Computed values

amorphous InGaZnO4, O atom (bonded to 2 In, 1 Ga and 1 Zn; to 1 In, 1 Ga and 1 Zn without the defect; 2.54 Å from the defect) at interstitial H (charge -1; as H on metal; nearest metals Zn at 1.6 Å, Zn at 1.7 Å, In at 3.2 Å, In at 3.2 Å and Ga at 3.3 Å) | r2SCAN meta-GGA (remark: not checked against measurements; a learned potential made the glass; usually not the lowest form at this charge; without the cell's charged background, about 0.2 eV higher per unit of positive charge; with the core hole its sign may differ) | initial-state O 1s binding-energy shift (relative to its element's mean in the defect-free film): 0.19 eV | initial-state O 1s binding-energy shift (relative to the same atom without the defect): 0.14 eV